{"compound": "silicon vacancy near the interface of SiO2 with the two polar faces of 4H-SiC in model 3", "system": "5.8 Å inside 4H-SiC from interface 1, where its Si face (0001) meets SiO2, site bonded to 4 C", "method": "HISS", "remark": "one site in one model; shallow levels aren't counted; the defect moves or rebonds away from this site; includes a wider rearrangement of the stack", "stable charge state q at E_F = E_V (4H-SiC) [e]": 2, "stable charge state at the CBM of 4H-SiC [e]": -3}